DFT results

At the PBEsol on r²SCAN+rVV10 geometries level, the W/o-Hf0.5Zr0.5O2/W stack in short circuit ((001)-oriented Pca2_1 film, (110)-oriented metal) (8 cation planes thick, ordered alloy, bcc W strained to fit the film, abrupt single-domain model, polarization counted from cubic fluorite, with 1 O removed for each outermost cation at its top interface, at the top electrode) (remark: the same calculation in r2SCAN+rVV10 missed its lab check; includes any change in the interface's bonding) shows a change in the electron barrier on polarization switching (pointing away from the electrode minus toward it) of 0.89 eV.

At the TASK on r²SCAN+rVV10 geometries level, the Ta/o-HfO2/Ta stack in short circuit ((001)-oriented Pca2_1 film, (110)-oriented metal) (film thickness 8 cation planes, BCC Ta electrodes strained to the film, sharp interfaces, single domain, cubic fluorite reference for P) (remark: the same calculation in r2SCAN+rVV10 missed its lab check; includes any change in the interface's bonding) shows a change in the electron barrier on polarization switching (pointing away from the electrode minus toward it) of -0.51 eV.

At the PBEsol with a finer k-mesh on r²SCAN+rVV10 geometries level, a wurtzite-type Al0.75Sc0.25N(0001) capacitor with Si-terminated CoSi2(111) electrodes at zero bias (8 cation planes thick, ordered alloy with zigzag chains of the rarer cation, fluorite-type CoSi2 strained to fit the film, abrupt single-domain model) (remark: the same calculation in r2SCAN+rVV10 missed its lab check; an electrode reconstructed; includes any change in the interface's bonding) shows a change in the electron barrier on polarization switching (pointing away from the electrode minus toward it) of -0.40 eV.

At the PBEsol with a finer k-mesh on r²SCAN+rVV10 geometries level, wurtzite GaN(0001) sandwiched between short-circuited W-terminated WN(0001) electrodes (8 cation planes thick, NiAs-type WN strained to fit the film, single domain) (remark: the same calculation in r2SCAN+rVV10 missed its lab check; an interface reacted; carriers spilled into the film in r2SCAN+rVV10, so barriers and fields reflect a pinned band edge, not the interface; includes any change in the interface's bonding) shows a change in the electron barrier on polarization switching (pointing away from the electrode minus toward it) of -0.45 eV.

According to PBEsol with a finer k-mesh on r²SCAN+rVV10 geometries, a short-circuited Pt(001)/PbTiO3(001)/Pt(001) capacitor with a tetragonal P4mm film (17-cation-layer film, TiO2 termination, biaxial epitaxial strain of -1%, fcc-Pt strained to the film lattice, abrupt monodomain model) (remark: the same calculation in r2SCAN+rVV10 missed its lab check; includes any change in the interface's bonding) has a change in the electron barrier on polarization switching (pointing away from the electrode minus toward it) of 0.08 eV.

At the TASK on r²SCAN+rVV10 geometries level, an IrAl(001)/PbTiO3(001)/IrAl(001) capacitor (P4mm film, Ir-terminated electrodes) under short-circuit boundary conditions (16 cation planes thick, ending in TiO2 below and PbO above, CsCl-type IrAl strained to fit the film, abrupt single-domain model, at the top electrode) (remark: the same calculation in r2SCAN+rVV10 missed its lab check; the electrode is strained by up to 8.3%; carriers spilled into the film in r2SCAN+rVV10, so barriers and fields reflect a pinned band edge, not the interface; includes any change in the interface's bonding) shows a change in the electron barrier on polarization switching (pointing away from the electrode minus toward it) of -0.05 eV.

According to PBEsol with a finer k-mesh on r²SCAN+rVV10 geometries, a wurtzite-type Al0.67Sc0.33N(0001) capacitor with Si-terminated NiSi2(111) electrodes at zero bias (8 cation planes thick, ordered alloy with zigzag chains of the rarer cation, fluorite-type NiSi2 strained to fit the film, abrupt single-domain model) (remark: the same calculation in r2SCAN+rVV10 missed its lab check; includes any change in the interface's bonding) has a change in the electron barrier on polarization switching (pointing away from the electrode minus toward it) of -0.04 eV.

At the PBEsol with a finer k-mesh on r²SCAN+rVV10 geometries level, the short-circuited CoSi2/o-Hf0.5Zr0.5O2/CoSi2 heterostructure (polar Pca2_1 phase, Si-terminated electrodes, all layers (001)-oriented) (ordered-alloy film of 16 cation layers, fluorite-structure CoSi2 strained to the film lattice, monodomain with sharp interfaces, polarization relative to the cubic fluorite phase) (remark: the same calculation in r2SCAN+rVV10 missed its lab check; the electrode is strained by up to 5.1%; includes any change in the interface's bonding) shows a change in the electron barrier on polarization switching (pointing away from the electrode minus toward it) of 0.01 eV.

According to PBEsol with a finer k-mesh on r²SCAN+rVV10 geometries, (001)-oriented polar orthorhombic Hf0.5Zr0.5O2 (space group Pca2_1) between short-circuited titanium-terminated TiN(111) electrodes (8 cation planes thick, ordered alloy, rock-salt TiN strained to fit the film, abrupt single-domain model, polarization counted from cubic fluorite, with 1 O removed for each outermost cation at its top interface, at the bottom electrode) (remark: the same calculation in r2SCAN+rVV10 missed its lab check; a band edge is near the Fermi level in r2SCAN+rVV10, so carriers may spill into the film; includes any change in the interface's bonding) has a change in the electron barrier on polarization switching (pointing away from the electrode minus toward it) of 0.25 eV.

According to PBEsol on r²SCAN+rVV10 geometries, a shorted capacitor of polar (Pca21) Hf0.5Zr0.5O2 (001) between Mo(110) electrodes (8 cation planes thick, ordered alloy, bcc Mo strained to fit the film, abrupt single-domain model, polarization counted from cubic fluorite, with 1/2 O removed and 1/2 F added for each outermost cation at its top interface, at the top electrode) (remark: the same calculation in r2SCAN+rVV10 missed its lab check; includes any change in the interface's bonding) has a change in the electron barrier on polarization switching (pointing away from the electrode minus toward it) of 0.05 eV.

According to RPBE on r²SCAN+rVV10 geometries, the short-circuited VN/o-HfO2/VN heterostructure (polar Pca2_1 phase, V-terminated electrodes, all layers (111)-oriented) (6 cation layers, rock-salt VN strained to match the film, abrupt interfaces, single domain, polarization referenced to cubic fluorite) (remark: the same calculation in r2SCAN+rVV10 missed its lab check; the electrode is strained by up to 7.3%; an electrode reconstructed; includes any change in the interface's bonding) has a change in the electron barrier on polarization switching (pointing away from the electrode minus toward it) of -0.15 eV.

According to PBEsol with a finer k-mesh on r²SCAN+rVV10 geometries, a wurtzite-type GaN(0001) capacitor with Nb-terminated NbN(111) electrodes at zero bias (slab spanning 8 cation planes, NaCl-structure NbN constrained to the film's in-plane lattice, one domain) (remark: the same calculation in r2SCAN+rVV10 missed its lab check; an interface reacted; a band edge is near the Fermi level in r2SCAN+rVV10, so carriers may spill into the film; includes any change in the interface's bonding) has a change in the electron barrier on polarization switching (pointing away from the electrode minus toward it) of 0.51 eV.

At the PBEsol on r²SCAN+rVV10 geometries level, the Ru/o-Hf0.5Zr0.5O2/Ru stack in short circuit ((111)-oriented Pca2_1 film, (0001)-oriented metal) (6 cation planes thick, ordered alloy, hcp Ru strained to fit the film, abrupt single-domain model, polarization counted from cubic fluorite, with 1/2 H added for each outermost cation at its top interface, at the top electrode) (remark: the same calculation in r2SCAN+rVV10 missed its lab check; includes any change in the interface's bonding) shows a change in the electron barrier on polarization switching (pointing away from the electrode minus toward it) of -0.05 eV.

At the PBEsol on r²SCAN+rVV10 geometries level, a wurtzite AlN(0001) capacitor with short-circuited Rh(110) electrodes (single-domain film of 8 cation layers, abrupt interfaces, fcc-Rh coherently strained to the film) (remark: the same calculation in r2SCAN+rVV10 missed its lab check; includes any change in the interface's bonding) shows a change in the electron barrier on polarization switching (pointing away from the electrode minus toward it) of 0.94 eV.

According to LDA on r²SCAN+rVV10 geometries, the Ir(111)/Pca2_1-Hf0.5Zr0.5O2(111)/Ir(111) junction in short circuit (monodomain ordered-alloy ferroelectric 6 cation layers thick, fcc Ir constrained to its in-plane lattice, abrupt interfaces, polarization with respect to Fm-3m fluorite) (remark: the same calculation in r2SCAN+rVV10 missed its lab check; includes any change in the interface's bonding) has a change in the electron barrier on polarization switching (pointing away from the electrode minus toward it) of -0.12 eV.

According to LDA on r²SCAN+rVV10 geometries, (111)-oriented polar orthorhombic HfO2 (space group Pca2_1) between short-circuited tungsten-terminated WN(0001) electrodes (t_FE = 6 cation layers, WN (NiAs type) strained to the FE, abrupt interfaces, single domain, P referenced to Fm-3m fluorite) (remark: the same calculation in r2SCAN+rVV10 missed its lab check; the electrode is strained by up to 5.0%; includes any change in the interface's bonding) has a change in the electron barrier on polarization switching (pointing away from the electrode minus toward it) of -0.65 eV.

According to PBEsol with a finer k-mesh on r²SCAN+rVV10 geometries, a shorted capacitor of polar (Pca21) ZrO2 (001) between W-ended WN(0001) electrodes (8 cation planes thick, NiAs-type WN strained to fit the film, abrupt single-domain model, polarization counted from cubic fluorite) (remark: the same calculation in r2SCAN+rVV10 missed its lab check; the electrode is strained by up to 6.8%; includes any change in the interface's bonding) has a change in the electron barrier on polarization switching (pointing away from the electrode minus toward it) of 0.04 eV.

According to r²SCAN+rVV10, a wurtzite-type AlN(0001) capacitor with C-terminated TaC(111) electrodes at zero bias (t_FE = 8 cation layers, TaC (rock salt) strained to the FE, abrupt interfaces, single domain) (remark: this method missed its lab check; includes any change in the interface's bonding) has a change in the electron barrier on polarization switching (pointing away from the electrode minus toward it) of -1.68 eV, a change in the electron barrier on polarization switching (pointing away from the electrode minus toward it, scaled to a thick film) of -1.58 eV and an effective screening length of -0.052 Å.

At the PBEsol with a finer k-mesh on r²SCAN+rVV10 geometries level, a P4mm BaTiO3(001) ferroelectric capacitor with SrO-terminated SrRuO3(001) top and bottom electrodes in short circuit (t_FE = 13 cation layers, TiO2-terminated, cubic perovskite SrRuO3 strained to the FE lattice, sharp interfaces, single domain) (remark: the same calculation in r2SCAN+rVV10 missed its lab check; a band edge may be pinned at the Fermi level; includes any change in the interface's bonding) shows a change in the electron barrier on polarization switching (pointing away from the electrode minus toward it) of 0.50 eV.

At the TASK on r²SCAN+rVV10 geometries level, a wurtzite AlN(0001) capacitor with short-circuited W(110) electrodes (8 cation layers thick, bcc W strained to match the film, abrupt interfaces, single domain) (remark: the same calculation in r2SCAN+rVV10 missed its lab check; includes any change in the interface's bonding) shows a change in the electron barrier on polarization switching (pointing away from the electrode minus toward it) of -0.89 eV.

At the r²SCAN+rVV10 level, a shorted capacitor of wurtzite Al0.75Sc0.25N (0001) between Zr-ended ZrB2(0001) electrodes (8 cation planes thick, ordered alloy with zigzag chains of the rarer cation, AlB2-type ZrB2 strained to fit the film, abrupt single-domain model) (remark: this method missed its lab check; carriers spilled into the film in r2SCAN+rVV10, so barriers and fields reflect a pinned band edge, not the interface; includes any change in the interface's bonding) shows a change in the electron barrier on polarization switching (pointing away from the electrode minus toward it) of -1.99 eV, a change in the electron barrier on polarization switching (pointing away from the electrode minus toward it, scaled to a thick film) of -1.79 eV and an effective screening length of -0.068 Å.

At the TASK on r²SCAN+rVV10 geometries level, a wurtzite-type Al0.67Sc0.33N(0001) capacitor with Ti-terminated TiN(111) electrodes at zero bias (8 cation planes thick, ordered alloy with zigzag chains of the rarer cation, at -2% biaxial strain, rock-salt TiN strained to fit the film, abrupt single-domain model) (remark: the same calculation in r2SCAN+rVV10 missed its lab check; the electrode is strained by up to 7.5%; includes any change in the interface's bonding) shows a change in the electron barrier on polarization switching (pointing away from the electrode minus toward it) of -1.28 eV.

According to PBEsol with a finer k-mesh on r²SCAN+rVV10 geometries, a P4mm PbTiO3(001) ferroelectric capacitor with SrO-terminated SrRuO3(001) top and bottom electrodes in short circuit (17 cation planes thick, ending in TiO2, cubic perovskite SrRuO3 strained to fit the film, abrupt single-domain model, with Sn in place of all the outermost cations at its top interface, at the bottom electrode) (remark: the same calculation in r2SCAN+rVV10 missed its lab check; sensitive to spin; a band edge is near the Fermi level in r2SCAN+rVV10, so carriers may spill into the film; carriers spilled into the film in r2SCAN+rVV10, so barriers and fields reflect a pinned band edge, not the interface; includes any change in the interface's bonding) has a change in the electron barrier on polarization switching (pointing away from the electrode minus toward it) of 1.17 eV.

According to spin-polarized r²SCAN+rVV10 on geometries relaxed without spin, the VN(001)/w-AlN(0001)/VN(001) heterostructure under short-circuit boundary conditions (t_FE = 8 cation layers, VN (rock salt) strained to the FE, abrupt interfaces, single domain) (remark: the same calculation in r2SCAN+rVV10 missed its lab check; the electrode is strained by up to 7.3%; an electrode reconstructed; sensitive to spin; includes any change in the interface's bonding) has a change in the electron barrier on polarization switching (pointing away from the electrode minus toward it) of 0.05 eV.